First-principles data

r²SCAN gives a (11-20)-oriented InScSe2 surface in R3m (5.7 Å film) a specific surface energy of 0.55 J/m².